At the r²SCAN level, the (100) surface of TaMoC2 (space group Imm2) (7.4 Å film) (remark: doubtful: it includes the strain energy of another functional's geometry) shows a surface energy of 3.0 J/m^2.
According to revPBE, the (10-10) surface of hcp Ag (space group P63/mmc) (14.9 Å film) (remark: doubtful) has an average DOS within approximately ±0.2 eV of the Fermi level of 0.267 states/eV per atom.